DFT results

the orthorhombic Mg2Rh3In(131) surface (Cmmm) was studied in r²SCAN, where its surface energy equals 1.68 J/m2.
Within r²SCAN, the rhombohedral La(HCO2)3(10-11) surface (R3m) is found to have a surface energy of 0.40 J/m2.
Within r²SCAN, the orthorhombic TaV3C(201) surface (Pnma) is found to have a surface energy of 3.09 J/m2.
The (001) surface of MgCdSe2 (P-4m2) was studied in r2SCAN+rVV10, where its surface energy equals 0.63 J/m2.